DFT results

Formula & Case & Functional & Remark & Shortest Si-O bond length between adsorbate and surface [Å] & Largest Si-Si bond length change, adsorbed minus free molecule [Å] & Maximum change in Si–H bond length upon adsorption [Å] \\
\hline
Si2H6 adsorbed on hydroxylated bixbyite In2O3(111), with 3.4 bridging OH per nm² & coverage 0.56 per nm², intact & r2SCAN+rVV10 & at best metastable, as a reacted form is lower in r2SCAN+rVV10; a bond of the surface opens & 1.84 & 0.098 & 0.051 \\